DFT results

[DFT-PBEsol] GaLi2LuS4 (No. 82) (remark: without LO-TO splitting): maximum zone-center phonon frequency (no LO-TO splitting) = 365 cm^-1
[DFT-PBEsol] B2 YZn (Pm-3m) (remark: without LO-TO splitting): maximum zone-center phonon frequency (no LO-TO splitting) = 148 cm^-1
[SevenNet-0 (machine-learned potential)] Al4W3 (No. 139), lattice fixed to that of W3Si4 (remark: without LO-TO splitting): maximum zone-center phonon frequency (no LO-TO splitting) = 379 cm^-1
[DFT-PBEsol] SnRb2Br6 (No. 87) (remark: without LO-TO splitting): maximum zone-center phonon frequency (no LO-TO splitting) = 209 cm^-1
[DFT-r2SCAN] SnAgBa (No. 187) (remark: without LO-TO splitting): maximum zone-center phonon frequency (no LO-TO splitting) = 128 cm^-1
[PET-OMat-S (machine-learned potential)] CsRbLi4BiSb (Pmm2), at 8 GPa (remark: without LO-TO splitting): maximum zone-center phonon frequency (no LO-TO splitting) = 468 cm^-1
[DFT-r2SCAN] ZnCd3Se4 (No. 160) (remark: without LO-TO splitting): maximum zone-center phonon frequency (no LO-TO splitting) = 222 cm^-1
[DFT-PBEsol] Cu3Pt2Sr (No. 191), lattice fixed to that of SrPt2Au3 (remark: without LO-TO splitting): maximum zone-center phonon frequency (no LO-TO splitting) = 133 cm^-1
[DFT-PBEsol] La4Se3SCl4 (No. 6), +2.4% isotropic strain within the (001) plane (remark: without LO-TO splitting): maximum zone-center phonon frequency (no LO-TO splitting) = 241 cm^-1
[HISS] Co3Ni (Pm-3m) (remark: doubtful: the cell isn't fully relaxed; without LO-TO splitting): maximum zone-center phonon frequency (no LO-TO splitting) = 299 cm^-1
[rVV10] Sn3S2Se4 (No. 8), +0.5% isotropic strain within the (001) plane (remark: without LO-TO splitting): maximum zone-center phonon frequency (no LO-TO splitting) = 273 cm^-1
[DFT-HSE06] Ba2Ca2As2O (I4/mmm) (remark: without LO-TO splitting): maximum zone-center phonon frequency (no LO-TO splitting) = 320 cm^-1